Computed values

HSE06+D3(BJ) gives Au substituting for Ge in GeS2 (space group P42/nmc) (1 in 8) a theoretical widest band gap in the vicinity of the Fermi level of 0.637 eV, a theoretical gap between the highest occupied and lowest unoccupied levels of 0.000 eV, a total spin moment ms of the cell of 1.003 μB and a largest atomic spin magnetic moment of 0.112 μB. In the lab, undoped GeS2 (phase not stated) shows a band gap of 3.4 eV.
HSE06 gives In₅GaSb₆ (space group #1) a theoretical widest band gap in the vicinity of the Fermi level of 0.325 eV and a theoretical gap between the highest occupied and lowest unoccupied levels of 0.325 eV.
HSE06 gives a neutral O interstitial in Al2Ti2GeO9 (space group C2/m) (56-atom cell) a theoretical widest band gap in the vicinity of the Fermi level of 4.013 eV and a theoretical gap between the highest occupied and lowest unoccupied levels of 4.013 eV.
r2SCAN predicts that a neutral He interstitial in Si (space group P21/m) (36-atom cell) has a theoretical widest band gap in the vicinity of the Fermi level of 0.994 eV and a theoretical gap between the highest occupied and lowest unoccupied levels of 0.994 eV. As measured, undoped Si (diamond-type) has a band gap of 1.1 eV (indirect).